Computed values

## LaPd2In2 in No. 11
r2SCAN results
formation energy: -0.77 eV/atom

## Pb2(C2O4)Br2 in No. 12
r²SCAN+rVV10 results
formation energy: -1.26 eV/atom